Simulation summary

Task: estimate the PBEsol result for a S_F center (site 1 of 2) in Fr2KCdF6 (I4/m, no. 87) (1 out of 18) (remark: doubtful: the average over energy may be far from the value at the Fermi level itself, and can even change the other way).
Answer: near-Fermi-level density of states (DOS, window half-width ≈ 0.4 eV) 0.597 states/eV per atom

Q: What does TASK give for the (0001) surface plane of Y2Se3 (R-3c, no. 167) (9.6-Å-thick slab)?
A: The ionisation energy is 7.2 eV.

Task: estimate the r²SCAN result for the (0001) surface plane of MnPt3Sb8 (R-3, no. 148) (7.4-Å-thick slab) (remark: not the ground state; doubtful: it includes the strain energy of another functional's geometry).
Answer: surface formation energy 1.1 J m-2

Q: What does rSCAN give for the (010) surface of Sn2BiSbTe5 (Cm) (9.3 Å film)?
A: The theoretical bandgap is 0.2 eV.

Q: What does r²SCAN give for a N_O center in HoOH (F-43m, no. 216) (N doping level: 25%)?
A: The total spin magnetic moment of the cell is 17 μB and the largest atomic spin magnetic moment is 3.966 μB.

Task: estimate the HSE06 result for an As_O center (4-fold site) in In2Ge2O7 (Fd-3m, no. 227) (1 out of 28) (remark: doubtful: the cell isn't fully relaxed).
Answer: theoretical largest energy gap near the Fermi level 1.336 eV, theoretical energy gap between occupied and unoccupied states 1.336 eV, total spin magnetic moment of the cell 1 μB and largest atomic spin magnetic moment 0.298 μB
Measurements on undoped In2Ge2O7 (C2/m) find a band gap of 4.43 eV.

Q: What does r²SCAN give for Ta3V3SiGe2 (P-62m, no. 189)?
A: The theoretical bandgap is 0.0 eV.

Q: What does r²SCAN give for a Si_Ge center in a sheet of TaGeTe4 (1 out of 6) (remark: doubtful: the cells may differ in a second way, such as a distortion that only some of them made, so their differences needn't come from the stated change)?
A: The work function φ is 4.5 eV.

Q: What does r²SCAN give for the (100) surface plane of MoCo3 (Pmmn, no. 59) (8.0-Å-thick slab) (remark: doubtful)?
A: The mean nearest-neighbor separation is 2.447 Å, the geometric slab thickness excluding atomic radii is 6.180 Å and the minimum interatomic distance is 2.426 Å.

Task: estimate the HSE06 result for the (010) surface of Fe2Pt3Al (Cmmm) (11.7 Å film) (remark: doubtful: it includes the strain energy of another functional's geometry).
Answer: surface formation energy 2.0 J m-2

Q: What does PBEsol give for the (110) surface plane of Ca3Ag2Zn (P4/mmm, no. 123) (5.1-Å-thick slab)?
A: The work function φ is 2.8 eV.

Q: What does MS-B86bl give for the (100) surface plane of Np (P4/nmm, no. 129) (4.6-Å-thick slab) (remark: doubtful: it includes the strain energy of another functional's geometry)?
A: The surface formation energy is 2.2 J m-2.

Q: What does HSE06 give for the (100) surface plane of UOS (P4/nmm, no. 129) (3.7-Å-thick slab) (remark: doubtful)?
A: The EA is 3.5 eV.

Task: estimate the HSE12 result for the (100) surface of Al6AsSb5 (C2) (12.9 Å film) (remark: doubtful: it includes the strain energy of another functional's geometry).
Answer: surface formation energy 0.6 J m-2

Task: estimate the MACE-MPA-0 (machine-learned potential) result for the (100) surface of SrMg2In6 (Immm) (6.7 Å film) (remark: doubtful: the cells may differ in a second way, such as a distortion that only some of them made, so their differences needn't come from the stated change).
Answer: surface formation energy 0.5 J m-2

Q: What does optB88-vdW give for SrHfIr2Al (I-4m2, no. 119)?
A: The near-Fermi-level density of states (DOS, window half-width ≈ 0.2 eV) is 0.493 states/eV per atom.